Computed values

According to r²SCAN+rVV10, a (001) slab of Ag₂TeSe₃ in Cc (outermost layer a half-occupied layer of Se, subsurface Ag₂Te and, on the other side, outermost layer a half-occupied layer of Se, subsurface Se) has a surface energy γ̄ (mean of top and bottom surfaces) of 0.59 J/m² and an average of the principal surface stresses (mean of both faces, tension positive) of 0.5 N/m.
According to DFT-r2SCAN, TiCoB₃ in Cmcm has a volume of 8.2 Å³/atom.
At the r²SCAN+rVV10 level, VS₃ in P2₁/m shows an energy cost of exfoliation per unit area (ΔE_exf) of 22.1 meV/Å², a layer exfoliation energy (ΔE_exf) of 45 meV per atom, a monolayer ionization energy of 5.26 eV and a depth of the monolayer conduction band minimum below the vacuum level of 4.67 eV.
According to r²SCAN+rVV10 with HSE06 band edges, V_In in K₂LiInAs₂ in Cmce has a (+/2+) double donor level above the valence band of 0.19 eV, a (+/2+) double donor level below the conduction band of 1.22 eV, a (3−/2−) triple acceptor level above the valence band of 0.80 eV and a (3−/2−) triple acceptor level below the conduction band of 0.61 eV.
At the DFT-r2SCAN level, a neutral Ni vacancy in U3Ni3Sn4 in I-43d (Ni-rich) shows an E_form of 1.02 eV.
At the DFT-r2SCAN level, the (100) surface of Cu3AsS4 in Pmn21 (ending in CuAsS2 over Cu2S2, from the bulk band edges) shows a CBM depth below vacuum of 5.41 eV.
According to r²SCAN with HSE06 band edges, N_O in Sr₂ZrO₄ in Pbam (site 4g at 0.21 0.05 0) (remark: further charges may be stable) has an unpaired electron count at charge +3 of 0.00, an unpaired electron count at charge +2 of 1, an unpaired electron count at charge 0 of 1 and an unpaired electron count at charge -1 of 0.00.
According to r²SCAN with HSE06 band edges, vanadium on the zinc site in RbZn₂(HPO₄)(PO₄) in P1̄ (site 2i at 0.31 0.39 0.89) has a full width at half maximum of the emission band at 300 K for hole capture at charge 0 of 0.87 eV.